{"formula": "isolated slab with 8 metal-atom layers built from bulk P42/nmc Hf0.5Zr0.5O2 in the (112) orientation", "case": "Miller indices referred to a 3.6 × 3.6 × 5.2 Å cell, alternating Hf and Zr planes, 1×2 supercell, clean surfaces", "xc": "r2SCAN+rVV10", "remark": "not checked against measurements; the film left that phase as it relaxed, and what it became depends on the search", "mean bond length in cation layer 1 (counted from the surface, mean of both faces) [Å]": 2.068, "mean bond length in cation layer 2 (counted from the surface, mean of both faces) [Å]": 2.131, "mean bond length in cation layer 3 (counted from the surface, mean of both faces) [Å]": 2.134, "mean bond length in cation layer 4 (counted from the surface, mean of both faces) [Å]": 2.138}